First-principles data

crystal & symmetry & case & functional & result \\
\hline
ordered Ta$_{0.5}$Nb$_{0.5}$P & #5 & (010)-plane biaxial strain: +1% & PET-OMat-S (machine-learned potential) & mean atomic volume 16.2 Å³/atom \\
K2SeBr6 & Fm-3m & - & DFT-r2SCAN & theoretical lowest direct bandgap 2.251 eV \\